Relaxed structures from a DFT study of SiHBr2 adsorbed on W(110)

They can include metastable forms and reference structures, such as a clean host or a free molecule. Learned potentials proposed many of the starting structures, and made any amorphous part.

A slab (Br2HSiW64), relaxed in rev-vdW-DF2 with the first 32 atoms held:
68
Lattice="10.9878 0 0 -3.6626 10.3594 0 0 0 25" pbc="T T F"
W 0 0 6
W 2.747 0 6
W 5.494 0 6
W 8.241 0 6
W -0.916 2.59 6
W 1.831 2.59 6
W 4.578 2.59 6
W 7.325 2.59 6
W -1.831 5.18 6
W 0.916 5.18 6
W 3.663 5.18 6
W 6.41 5.18 6
W -2.747 7.769 6
W 0 7.769 6
W 2.747 7.769 6
W 5.494 7.769 6
W 0.916 1.295 8.243
W 3.663 1.295 8.243
W 6.41 1.295 8.243
W 9.156 1.295 8.243
W 0 3.885 8.243
W 2.747 3.885 8.243
W 5.494 3.885 8.243
W 8.241 3.885 8.243
W -0.916 6.475 8.243
W 1.831 6.475 8.243
W 4.578 6.475 8.243
W 7.325 6.475 8.243
W -1.831 9.064 8.243
W 0.916 9.064 8.243
W 3.663 9.064 8.243
W 6.41 9.064 8.243
W 5.485 0.009 10.495
W 8.235 0.001 10.491
W 1.833 2.575 10.485
W 4.562 2.59 10.489
W 7.32 2.594 10.496
W 10.069 2.591 10.486
W -1.824 5.177 10.487
W 0.924 5.174 10.492
W 3.677 5.183 10.488
W 6.432 5.196 10.462
W -2.742 7.774 10.494
W 0.003 7.767 10.488
W 2.747 7.77 10.486
W 5.49 7.773 10.494
W -0.92 10.351 10.486
W 7.319 10.358 10.492
W 0.899 1.282 12.638
W 7.327 6.468 12.645
W 0.916 9.042 12.645
W -1.84 9.051 12.65
W 3.652 1.272 12.717
W 6.427 1.297 12.664
W 9.152 1.291 12.658
W -0.017 3.885 12.665
W 2.697 3.906 12.698
W 5.539 3.899 12.668
W 8.259 3.883 12.668
W -0.915 6.467 12.659
W 1.828 6.487 12.659
W 4.579 6.489 12.659
W 3.658 9.066 12.66
W 6.402 9.061 12.664
H 2.614 3.875 14.556
Si 4.274 3.699 14.757
Br 3.987 1.328 15.384
Br 4.278 4.73 16.762

A slab (Br2HSiW64), relaxed in rev-vdW-DF2 with the first 32 atoms held:
68
Lattice="10.9878 0 0 -3.6626 10.3594 0 0 0 25" pbc="T T F"
W 0 0 6
W 2.747 0 6
W 5.494 0 6
W 8.241 0 6
W -0.916 2.59 6
W 1.831 2.59 6
W 4.578 2.59 6
W 7.325 2.59 6
W -1.831 5.18 6
W 0.916 5.18 6
W 3.663 5.18 6
W 6.41 5.18 6
W -2.747 7.769 6
W 0 7.769 6
W 2.747 7.769 6
W 5.494 7.769 6
W 0.916 1.295 8.243
W 3.663 1.295 8.243
W 6.41 1.295 8.243
W 9.156 1.295 8.243
W 0 3.885 8.243
W 2.747 3.885 8.243
W 5.494 3.885 8.243
W 8.241 3.885 8.243
W -0.916 6.475 8.243
W 1.831 6.475 8.243
W 4.578 6.475 8.243
W 7.325 6.475 8.243
W -1.831 9.064 8.243
W 0.916 9.064 8.243
W 3.663 9.064 8.243
W 6.41 9.064 8.243
W 2.743 0.001 10.486
W 8.225 0 10.489
W 10.983 0.004 10.496
W -0.893 2.606 10.462
W 1.838 2.588 10.487
W 4.586 2.584 10.492
W 7.339 2.593 10.489
W 0.92 5.185 10.494
W 3.666 5.177 10.488
W 6.409 5.181 10.486
W 9.152 5.183 10.494
W -0.006 7.768 10.492
W 2.743 7.762 10.485
W 5.485 7.778 10.495
W 8.235 7.771 10.491
W 1.832 10.345 10.485
W 0.001 3.878 12.645
W 1.822 6.461 12.65
W 4.578 6.452 12.645
W 0.898 9.051 12.639
W 0.934 1.294 12.668
W 3.646 1.296 12.665
W 6.359 1.315 12.699
W 9.203 1.311 12.667
W 2.747 3.877 12.659
W 5.491 3.897 12.66
W 8.241 3.898 12.659
W -0.924 6.471 12.664
W 7.32 6.476 12.66
W 3.651 9.042 12.716
W -1.836 9.061 12.658
W 6.427 9.066 12.664
H 6.279 1.282 14.559
Si 7.94 1.107 14.756
Br 4.003 9.095 15.379
Br 7.947 2.131 16.764

A slab (Br2HSiW64), relaxed in rev-vdW-DF2 with the first 32 atoms held:
68
Lattice="10.9878 0 0 -3.6626 10.3594 0 0 0 25" pbc="T T F"
W 0 0 6
W 2.747 0 6
W 5.494 0 6
W 8.241 0 6
W -0.916 2.59 6
W 1.831 2.59 6
W 4.578 2.59 6
W 7.325 2.59 6
W -1.831 5.18 6
W 0.916 5.18 6
W 3.663 5.18 6
W 6.41 5.18 6
W -2.747 7.769 6
W 0 7.769 6
W 2.747 7.769 6
W 5.494 7.769 6
W 0.916 1.295 8.243
W 3.663 1.295 8.243
W 6.41 1.295 8.243
W 9.156 1.295 8.243
W 0 3.885 8.243
W 2.747 3.885 8.243
W 5.494 3.885 8.243
W 8.241 3.885 8.243
W -0.916 6.475 8.243
W 1.831 6.475 8.243
W 4.578 6.475 8.243
W 7.325 6.475 8.243
W -1.831 9.064 8.243
W 0.916 9.064 8.243
W 3.663 9.064 8.243
W 6.41 9.064 8.243
W 0.002 0.008 10.487
W 2.723 0.007 10.488
W 5.483 0.001 10.495
W 1.83 2.592 10.503
W 4.581 2.587 10.498
W 7.32 2.586 10.499
W 10.07 2.587 10.486
W -1.824 5.179 10.496
W 0.932 5.201 10.455
W 3.677 5.164 10.48
W 6.421 5.183 10.484
W -2.75 7.776 10.492
W -0.003 7.78 10.483
W 2.756 7.768 10.49
W 5.495 7.764 10.498
W 4.562 10.336 10.461
W 9.114 1.243 12.644
W 7.382 6.424 12.647
W 1.82 6.476 12.629
W 0.91 9.043 12.645
W 6.457 1.248 12.679
W 0.899 1.323 12.736
W 3.604 1.306 12.682
W 2.722 3.921 12.652
W 5.512 3.914 12.684
W 8.286 3.881 12.722
W 0.055 3.96 12.664
W 4.595 6.433 12.683
W -0.923 6.497 12.661
W 6.439 9.038 12.673
W -1.853 9.081 12.652
W 3.596 9.094 12.672
Si 10.067 2.595 14.472
Br 5.143 2.209 14.758
Br 4.911 8.153 14.765
H 10.065 2.594 15.972
